DFT results

When a neutral tantalum vacancy (VTa) (next to 3 Ge and 7 Si) in Ta2W2Ge3Si5 (Pm) (24-atom supercell) is calculated with AM05, the density of states within about 0.4 eV of the Fermi energy is 0.319 states/eV per atom.
We ran r²SCAN on the (100) surface of IrPdSi2 (Pmn21) (5.2 Å film) and found that its density of states within about 0.4 eV of the Fermi energy is 0.348 states/eV per atom.